Computed values

compound	system	functional	remark	result
amorphous InGaZnO4 with a low mass density of 5.53 g cm⁻³	Ga atom (neighbours O at 1.88, 1.90, 1.93 and 1.99 Å; H at 1.67 Å; nearest metal Zn at 2.93 Å; 1.67 Å from the defect) at interstitial H (charge -1; as H on metal; nearest metals Ga at 1.7 Å, Ga at 2.0 Å, Zn at 2.9 Å, Ga at 2.9 Å and Ga at 3.4 Å)	DFT-r2SCAN	such values missed their lab check; a learned potential made the glass; usually not the lowest form at this charge; includes a lasting rearrangement of the glass; the sign means little, as η is near 1	C_Q (e²qQ/h) of ⁷¹Ga 12.6 MHz; EFG asymmetry parameter η 0.90
a-HfO2 with a surface OH coverage of 6.7 per nm²	HfI4 adsorbed on a full inhibitor layer of bis(dimethylamino)dimethylsilane (bound by SiMe2(NMe2)2 + H* → SiC4H12N* + C2H7N; 1.7 per nm²), 1.19 nm² of surface per supercell	r2SCAN+rVV10	not checked against measurements; one patch of a glass that a learned potential made	E_ads of the molecule (negative = bound) -0.61 eV